Computed values

formula	space group	method	result
K2CaMnBr6	R-3	r2SCAN+U+rVV10	electron mass (in the ab plane) 5.5 m_e
BiYBr6	C2	r2SCAN+rVV10	electron mass (at 2° from [101]) 1.2 m_e; electron mass (along b) 3.2 m_e; electron mass (at 5° from [10−1]) 5.0 m_e
AuCsI2	C2/m	r2SCAN+rVV10	electron mass (at 19° from [101]) 0.29 m_e; electron mass (along b) 1.3 m_e; electron mass (at 12° from [10−1]) 1.7 m_e
Ca(OH)2	P-3m1	r2SCAN+rVV10	electron mass (in the ab plane) 0.48 m_e; electron mass (along c) 0.55 m_e
NbCs2Se2S	C2/m	r2SCAN+rVV10	electron mass (at 15° from [101]) 1.0 m_e; electron mass (along b) 2.4 m_e; electron mass (at 7° from [10−1]) 3.0 m_e
NpSrRb2Te4	P2/m	r2SCAN+rVV10	electron mass (along b) 2.1 m_e; electron mass (along a) 17 m_e
C28H36S2	P-1	r2SCAN+rVV10	electron mass (at 7° from a) 1.3 m_e; electron mass (at 2° from b) 8.9 m_e
CeScBr6	P-31m	r2SCAN+rVV10	electron mass (along c) 4.5 m_e
Ba5Sb2OSe	P4/mmm	r2SCAN+rVV10	electron mass (in the ab plane) 0.22 m_e; electron mass (along c) 0.96 m_e
CoSn2V3P6O24	P1	r2SCAN+U	electron mass (at 15° from [101]) 18 m_e
C11H8Cl4N3ORe	P-1	r2SCAN+rVV10	electron mass (at 14° from c) 3.5 m_e; electron mass (at 14° from the normal to the ac plane) 6.8 m_e; electron mass (at 12° from a) 23 m_e
Ag2NaAsS4	I-42m	r2SCAN	electron mass (in the ab plane) 0.32 m_e; electron mass (along c) 0.26 m_e
CoSn3P4O16	Pm	r2SCAN+U	electron mass (along b) 0.49 m_e; electron mass (at 2° from the normal to the bc plane) 1.6 m_e; electron mass (at 2° from c) 1.9 m_e
C8H6CdClN3O3S	P2_1	r2SCAN+rVV10	electron mass (along b) 8.6 m_e; electron mass (at 12° from the normal to the bc plane) 30 m_e
CoCN2 (cobalt carbodiimide)	P6_3/mmc	r2SCAN	electron mass (in the ab plane) 2.5 m_e
C13H17FO2	C2	r2SCAN+rVV10	electron mass (along b) 1.7 m_e; electron mass (at 6° from the normal to the bc plane) 21 m_e
IrHfLi4O6	C2	r2SCAN	electron mass (at 2° from [101]) 5.9 m_e; electron mass (along b) 7.7 m_e; electron mass (at 2° from [10−1]) 20 m_e
TeO3 (tellurium trioxide)	Pnma	r2SCAN	electron mass (along b) 0.61 m_e; electron mass (along a) 0.66 m_e; electron mass (along c) 0.73 m_e
SbSI (antimony sulfide iodide)	Pnma	r2SCAN+rVV10	electron mass (along b) 0.25 m_e; electron mass (along a) 0.61 m_e; electron mass (along c) 2.2 m_e
C13H8ClNO3	P-1	r2SCAN+rVV10	electron mass (at 10° from [1−1−1]) 5.8 m_e; electron mass (at 22° from [1−11]) 22 m_e; electron mass (at 19° from [110]) 26 m_e
RuMg2H4	Cmcm	r2SCAN	electron mass (along a) 0.65 m_e; electron mass (along b) 0.96 m_e; electron mass (along c) 1.0 m_e
LaP2 (lanthanum diphosphide)	P2_1/c	r2SCAN	electron mass (at 24° from the normal to the bc plane) 0.26 m_e; electron mass (along b) 0.43 m_e; electron mass (at 5° from [10−1]) 0.78 m_e
C2H4N4O	P2_1/c	r2SCAN+rVV10	electron mass (along c) 5.1 m_e; electron mass (along b) 7.4 m_e; electron mass (normal to the bc plane) 12 m_e
C8H5ClN4	P-1	r2SCAN+rVV10	electron mass (at 3° from b) 2.1 m_e; electron mass (at 15° from the normal to the ab plane) 7.0 m_e; electron mass (at 17° from a) 10 m_e